DFT results

formula & functional & remark & ΔH‡ (298 K), one step, relative to separated reactants [kJ mol⁻¹] & Gibbs free energy of activation at 298 K and 1 bar (one step, relative to separated reactants) [kJ mol⁻¹] & Gibbs free energy of activation at 500 K and 1 bar (one step, relative to separated reactants) [kJ mol⁻¹] & Gibbs free energy of activation at 700 K and 1 bar (one step, relative to separated reactants) [kJ mol⁻¹] \\
\hline
gas-phase reaction GeEt4 + NH3 → GeEt3(NH2) + C2H6 & ωB97M-V//PBE0-D3(BJ) & not checked against measurements; the barrier from the reactants' complex may be much higher & 232.0 & 275 & 303 & 331 \\